Nb2GaAl3 in R-3m, at 3 GPa by r2SCAN => electronic DOS in a window of about ±0.2 eV centered on the Fermi energy 0.531 states/eV per atom
Zn2MgS2Te in No. 156 by mBJ => average electron effective mass 0.28 m_e